Tl$_2$CdO$_4$ (Fd-3m) by DFT (r2SCAN) -> first-step weight loss due to O$_2$ release 4.1 %
Ba$_2$LaBiO$_6$ (Fm-3m) by DFT (r2SCAN) -> first-step weight loss due to O$_2$ release 2.2 %
CsRbCrO$_4$ (P3m1) by DFT (r2SCAN) -> first-step weight loss due to O$_2$ release 2.0 %
LiTlCa2O4 (I4/mmm) by a search for the first decomposition (r2SCAN), in part estimated by learned potentials -> first-step weight loss due to O$_2$ release 3.6 %
Ra$_2$AgO$_3$ (P4$_2$/mmc) by DFT (r2SCAN) -> first-step weight loss due to O$_2$ release 2.6 %
MgO2 (Pa-3) by DFT (r2SCAN) -> first-step weight loss due to O$_2$ release 28.4 %
Na$_4$FeO$_5$ (P4/n) by r2SCAN+U -> first-step weight loss due to O$_2$ release 7.0 %
ordered Ba$_{0.25}$Sr$_{0.75}$CoO$_3$ (P-1) by r2SCAN+U -> first-step weight loss due to O$_2$ release 1.9 %
Co$_2$PO$_4$ (I-42d) by a search for the first decomposition (r2SCAN), in part estimated by learned potentials -> first-step weight loss due to O$_2$ release 3.8 %
La$_2$NiScO$_6$ (P2$_1$/c) by DFT (r2SCAN) -> first-step weight loss due to O$_2$ release 1.7 %
BaAgO$_2$ (Cmcm) by DFT (r2SCAN) -> first-step weight loss due to O$_2$ release 2.9 %
Sr$_2$ReO$_5$ (C2/m) by DFT (r2SCAN) -> first-step weight loss due to O$_2$ release 1.4 %
Ra$_2$GdBiO$_6$ (P4/mmm) by DFT (r2SCAN) -> first-step weight loss due to O$_2$ release 1.7 %
Ba$_2$MnNbO$_6$ (I4/mmm) by DFT (r2SCAN) -> first-step weight loss due to O$_2$ release 1.5 %
Cu2(PO4)Cl (P21/c) by DFT (r2SCAN) -> first-step weight loss due to O$_2$ release 2.5 %
NiBaLi2O4 (I-42m, No. 121) by r2SCAN+U -> first-step weight loss due to O$_2$ release 5.8 %
NaRa$_2$OsO$_6$ (P-3m1) by DFT (r2SCAN) -> first-step weight loss due to O$_2$ release 7.4 %
Na$_5$TlO$_4$ (Pmmn) by DFT (r2SCAN) -> first-step weight loss due to O$_2$ release 4.2 %
LiNiO$_2$ (lithium nickel dioxide) (C2/m) by DFT (r2SCAN) -> first-step weight loss due to O$_2$ release 4.1 %
Ba$_2$FeO$_4$ (C2/m) by DFT (r2SCAN) -> first-step weight loss due to O$_2$ release 2.0 %
BiB$_5$O$_9$ (P1) by DFT (r2SCAN) -> first-step weight loss due to O$_2$ release 5.9 %
Ra$_2$FeO$_4$ (C2/m) by DFT (r2SCAN) -> first-step weight loss due to O$_2$ release 1.4 %
TlBa$_2$SbO$_6$ (Fm-3m) by DFT (r2SCAN) -> first-step weight loss due to O$_2$ release 2.3 %
K2CrO4 (C2/m) by DFT (r2SCAN) -> first-step weight loss due to O$_2$ release 7.2 %